Calculated properties

| compound | space group | theory | remark | mixing enthalpy with respect to R-3 Hf₂NbSe₆ and R-3 Ti₂NbSe₆ [meV/atom] |
|---|---|---|---|---|
| HfTiNbSe₆ | R3 | LDA (VWN) | doubtful: it includes the strain energy of another functional's geometry | 7.586 |